r2SCAN+rVV10, under hydrostatic pressure run on AlSiO3 (P-31m, No. 162) finished: bulk modulus from hydrostatic compression = 166 GPa
G0W0@r2SCAN (with r2SCAN's spin-orbit coupling added) run on LiMg2InTe4 (I-42m, No. 121) finished: calculated min. direct gap (G0W0, incl. SOC) = 3.03 eV, calculated energy of the minimum direct gap above Eg in G₀W₀ with SO coupling = 0.00 eV
DFT (r2SCAN) run on B20 RhSi (P2_13, No. 198) finished: formation energy = -0.80 eV per atom; vs experiment: formation enthalpy = -122.17 kJ/mol
DFT (r2SCAN) run on LaRh3P (P4mm, No. 99) finished: crystallographic density Dx = 9.17 g/cm^3, E_hull (compound itself excluded from the hull) = -45 meV per atom, energy of cohesion = 5.74 eV per atom, DOS(EF) = 0.55 per eV per atom
AMSET without the carriers' screening of phonons (r2SCAN's bands fitted to HSE06's, without spin-orbit coupling) run on Ba2Zn2Sb2O (P6_3/mmc, No. 194), temperature: 600, bands: hse06, carriers: holes, doping: 19 finished: Seebeck coefficient calculated with AMSET at 600 K and a hole concentration of 10¹⁹ cm⁻³ = 320 μV/K, maximum p-type power factor at 600 K from AMSET = 10.9 μW/(cm K²), maximum p-type power factor along the best axis at 600 K from AMSET = 14.6 μW/(cm K²), p-type power factor anisotropy at 600 K (AMSET, best-axis peak over worst-axis value at the same doping) = 4.1, p-type zT_max at 600 K for an assumed κ_lat = 0.47
DFT (r2SCAN) run on Ga4GeSb2Se (I-42m, No. 121) finished: lattice thermal conductivity along the most conductive direction at 300 K (BTE, r2SCAN) = 9.15 W/mK, r2SCAN isotope effect P = (κ_pure − κ_nat)/κ_nat on the lattice thermal conductivity at 300 K = 1.68 %
DFT (r2SCAN) run on C15 TiCo2 (Fd-3m) finished: formation energy = -0.22 eV per atom
DFT (r2SCAN) run on HoPt (Pnma, No. 62) (remark: 4f levels left out) finished: calculated bandgap = 0.00 eV
hybrid DFT (HSE06) run on CdGaPS (R3m, No. 160) finished: calculated lowest direct bandgap = 2.13 eV
DFT (r2SCAN) run on K4CdP2 (R-3m) finished: mean atomic volume = 36.1 Å^3/atom
Ziman's formula (on r2SCAN's electron-phonon coupling, with PBEsol's spin-orbit correction) run on Sc2SbTe (P6_3/mmc, No. 194) finished: d ln ρe-ph/dT at T = 300 K (r2SCAN, SOC-corrected where applicable) = 0.367 % per K
DFT (r2SCAN) run on NaInTe2(100) surface (I4/mcm, No. 140) finished: surface energy per unit area = 0.15 J m⁻²